| Formula | Space group | Method | Remark | Energy of mixing ΔE_mix (reference states: KInGe2O6 and KInSi2O6, both in space group C2/c) [meV atom⁻¹] |
|---|---|---|---|---|
| K2In2Si3GeO12 | P1 | r2SCAN+D3(BJ) | doubtful: it includes the strain energy of another functional's geometry | 2.708 |
| KInSiGeO6 | C2 | PBEsol+D3 | doubtful: it includes the strain energy of another functional's geometry | 5.751 |